Calculated properties

Formula & Symmetry & System & Functional & Remark & Result \\
\hline
N5Ti4Zr & Immm, orthorhombic & (001) biaxial strain, ε_∥ = +2%, ε_⊥ = 0 & DFT (r2SCAN) & - & nearest-neighbor distance averaged over all atoms 2.153 Å; smallest first-neighbour distance of nitrogen 2.133 Å; d_max from N to its first coordination shell 2.243 Å \\
As5Ga4In & Imm2, orthorhombic & in the InGa4P5 lattice & DFT-PBE & - & nearest-neighbor distance averaged over all atoms 2.403 Å; average As-site bond length (4 nearest neighbors) 2.425 Å \\
Pt2Re3V3 & P-6m2, hexagonal & in the Re3Mn3Pt2 lattice & DFT-PBEsol & - & nearest-neighbor distance averaged over all atoms 2.591 Å; average V-site bond length (12 nearest neighbors) 2.648 Å \\
α-CuInSe2 & - & (110) biaxial strain, ε_∥ = +1%, ε_⊥ = 0 & DFT-PBE & - & nearest-neighbor distance averaged over all atoms 2.516 Å; smallest first-neighbour distance of indium 2.670 Å; d_max from In to its first coordination shell 2.676 Å \\
BiBrIn2 & Imm2, orthorhombic & (001) biaxial strain, ε_∥ = +2.25%, ε_⊥ = 0 & DFT-PBEsol & - & nearest-neighbor distance averaged over all atoms 2.986 Å; smallest first-neighbour distance of bromine 3.079 Å; d_max from Br to its first coordination shell 3.079 Å \\
Bi5S9Sb & - & two-dimensional crystal & DFT-PBE & - & nearest-neighbor distance averaged over all atoms 2.748 Å; thickness t measured between outermost atomic centres 6.623 Å; a-axis lattice constant 6.990 Å; mean distance between the S site and its first-shell neighbors 2.863 Å \\
Cd3Se4Zn & Cm, monoclinic & (010) biaxial strain, ε_∥ = +2%, ε_⊥ = 0 & DFT-PBEsol & - & nearest-neighbor distance averaged over all atoms 2.575 Å; smallest first-neighbour distance of cadmium 2.634 Å; d_max from Cd to its first coordination shell 2.700 Å \\
Mo3Ta2W & Amm2, orthorhombic & +4.5% [001]/[100] shear strain & DFT (r2SCAN) & - & nearest-neighbor distance averaged over all atoms 2.666 Å; smallest first-neighbour distance of tantalum 2.717 Å; d_max from Ta to its first coordination shell 2.847 Å \\
wurtzite MgTe & P63mc & +3% uniaxial strain along [1-100], other dimensions held & DFT-PBEsol & - & nearest-neighbor distance averaged over all atoms 2.815 Å; smallest first-neighbour distance of magnesium 2.815 Å; d_max from Mg to its first coordination shell 2.827 Å \\
CGaTa2 MAX phase & P63/mmc, hexagonal & +1% strain along the [0001] axis, no transverse cell relaxation & DFT-PBE & - & nearest-neighbor distance averaged over all atoms 2.352 Å; smallest first-neighbour distance of carbon 2.187 Å; d_max from C to its first coordination shell 2.187 Å \\
MnRuTiV & P4mm, tetragonal & in the TiVMnFe lattice & DFT-PBEsol & - & nearest-neighbor distance averaged over all atoms 2.461 Å; average Ru-site bond length (14 nearest neighbors) 2.679 Å \\
C4Ta3Ti & Pmmm, orthorhombic & +3% strain along the [010] axis, no transverse cell relaxation & DFT-PBE & - & nearest-neighbor distance averaged over all atoms 2.215 Å; smallest first-neighbour distance of carbon 2.206 Å; d_max from C to its first coordination shell 2.293 Å \\
InGaN2 & Cm & +3.6% shear strain between [100] and [010] & DFT-PBEsol & - & nearest-neighbor distance averaged over all atoms 1.997 Å; smallest first-neighbour distance of gallium 1.923 Å; d_max from Ga to its first coordination shell 2.023 Å \\
As3In4Sb & Cm, monoclinic & (001) biaxial strain, ε_∥ = +2%, ε_⊥ = 0 & DFT-PBEsol & - & nearest-neighbor distance averaged over all atoms 2.693 Å; smallest first-neighbour distance of arsenic 2.663 Å; d_max from As to its first coordination shell 2.726 Å \\
PdSi4Ti2Zr & Pm, monoclinic & +3% strain along the [010] axis, no transverse cell relaxation & DFT-PBEsol & - & nearest-neighbor distance averaged over all atoms 2.502 Å; smallest first-neighbour distance of titanium 2.528 Å; d_max from Ti to its first coordination shell 2.788 Å \\
Hg5S3Te2 & I-4m2 & on the lattice of Cd5S3Te2 & DFT-PBE & - & nearest-neighbor distance averaged over all atoms 2.668 Å; average Hg-site bond length (4 nearest neighbors) 2.690 Å \\
Ge3N8Si3 & C2, monoclinic & -4.5% strain along the [001] axis, no transverse cell relaxation & DFT-PBEsol & - & nearest-neighbor distance averaged over all atoms 1.746 Å; smallest first-neighbour distance of nitrogen 1.713 Å; d_max from N to its first coordination shell 1.850 Å \\
AsIn3P2 & I-4m2, tetragonal & (100) biaxial strain, ε_∥ = +1.6%, ε_⊥ = 0 & DFT (r2SCAN) & - & nearest-neighbor distance averaged over all atoms 2.601 Å; smallest first-neighbour distance of arsenic 2.647 Å; d_max from As to its first coordination shell 2.657 Å \\
GaInSe2 & P-6m2, hexagonal & in the InGaS2 lattice & PBE+D3(BJ) & - & nearest-neighbor distance averaged over all atoms 2.509 Å; average Se-site bond length (3 nearest neighbors) 2.520 Å \\
Cs2F6Pd & Fm-3m, cubic & in the Rb2PdF6 lattice & DFT-PBEsol & - & nearest-neighbor distance averaged over all atoms 2.171 Å; average Cs-site bond length (12 nearest neighbors) 3.034 Å \\
Si3GeO8 & C2 & +2.25% shear strain between [010] and [001] & DFT-PBEsol & - & nearest-neighbor distance averaged over all atoms 1.633 Å; smallest first-neighbour distance of silicon 1.618 Å; d_max from Si to its first coordination shell 1.633 Å \\
Se & P3121 & -2.25% biaxial strain in the (0001) plane, other dimensions held & PBE+D3(BJ) & - & nearest-neighbor distance averaged over all atoms 2.450 Å; smallest first-neighbour distance of selenium 2.450 Å; d_max from Se to its first coordination shell 2.450 Å \\
Al3As3InN & Cm, monoclinic & (001) biaxial strain, ε_∥ = +3%, ε_⊥ = 0 & DFT-PBEsol & - & nearest-neighbor distance averaged over all atoms 2.206 Å; smallest first-neighbour distance of arsenic 2.481 Å; d_max from As to its first coordination shell 2.703 Å \\
Ba2Fe4S3Se3 & Amm2, orthorhombic & +3% [010]/[001] shear strain & DFT-PBEsol & doubtful & nearest-neighbor distance averaged over all atoms 2.360 Å; smallest first-neighbour distance of sulfur 2.141 Å; d_max from S to its first coordination shell 2.154 Å \\
alpha-NiS & - & (0001) biaxial strain, ε_∥ = +2%, ε_⊥ = 0 & DFT-PBEsol & - & nearest-neighbor distance averaged over all atoms 2.373 Å; smallest first-neighbour distance of sulfur 2.373 Å; d_max from S to its first coordination shell 2.373 Å \\
HfSeTe & - & two-dimensional crystal, in-plane ε_xx = ε_yy = +6% & DFT-PBEsol & - & nearest-neighbor distance averaged over all atoms 2.766 Å; thickness t measured between outermost atomic centres 3.125 Å; smallest first-neighbour distance of selenium 2.693 Å; d_max from Se to its first coordination shell 2.693 Å \\
YPtBi & F-43m & +1.6% uniaxial strain along [001], other dimensions held & DFT-PBEsol & - & nearest-neighbor distance averaged over all atoms 2.894 Å; smallest first-neighbour distance of platinum 2.894 Å; d_max from Pt to its first coordination shell 2.894 Å \\
AlO3Sc & R32, rhombohedral & +2% strain along the [0001] axis, no transverse cell relaxation & DFT-PBEsol & - & nearest-neighbor distance averaged over all atoms 1.969 Å; smallest first-neighbour distance of oxygen 1.921 Å; d_max from O to its first coordination shell 2.022 Å \\
Pt2Se6Sn & - & two-dimensional crystal, in the SnPt2S6 lattice & DFT (r2SCAN) & - & nearest-neighbor distance averaged over all atoms 2.506 Å; thickness t measured between outermost atomic centres 3.164 Å; average Se-site bond length (3 nearest neighbors) 2.543 Å \\
tetragonal HfO2 & - & - & DFT-PBEsol & doubtful & nearest-neighbor distance averaged over all atoms 2.057 Å; average Hf-site bond length (4 nearest neighbors) 2.057 Å \\
AlIn3O6 & R3, rhombohedral & (10-10) biaxial strain, ε_∥ = +2.4%, ε_⊥ = 0 & DFT-PBE & - & nearest-neighbor distance averaged over all atoms 2.045 Å; smallest first-neighbour distance of oxygen 1.949 Å; d_max from O to its first coordination shell 2.388 Å \\
InGa2PBi2 & I-4m2 & +2% uniaxial strain along [100], other dimensions held & DFT-PBEsol & - & nearest-neighbor distance averaged over all atoms 2.633 Å; smallest first-neighbour distance of gallium 2.492 Å; d_max from Ga to its first coordination shell 2.726 Å \\